Simulation summary

Q: What does PBEsol on r2SCAN+rVV10 geometries give for rutile TiO2 with 1 Zn for Ti and 1 W for Ti in 16 formula units (lowest arrangement found, stress-free, space group Fmm2, the ideal rutile cell's axes a ≤ b) (remark: not checked against measurements)?
A: The mean Born effective charge of Zn along a is 2.42 e, the mean Born effective charge of Zn along b is 2.42 e, the mean Born effective charge of Zn along c is 3.10 e, the mean Born effective charge of O along a is -3.06 e, the mean Born effective charge of O along b is -3.06 e and the mean Born effective charge of O along c is -3.63 e.